Within rev-vdW-DF2, the cyclo[C(CH₂CH₃)CH(O)CHCHCHCH] surface species on ruthenium (101̄5) is found to have a minimum bond length from adsorbed-species carbon to surface ruthenium of 2.15 angstrom, a minimum bond length from adsorbed-species oxygen to surface ruthenium of 2.12 angstrom, a longest C-C bond length in the adsorbate of 1.52 angstrom and a d(C–O) in the adsorbate of 1.45 angstrom.